Computed values

Compound, System, Theory, Remark, "Segregation energy at the most stable site, relative to the most stable site in bulk Cu (negative = bound) [eV]"
C at the Σ3 (112)[1-10] symmetric tilt grain boundary in fcc Cu, 1.6 solute atoms per nm², RPBE, the same calculation in r2SCAN missed its lab check, -0.40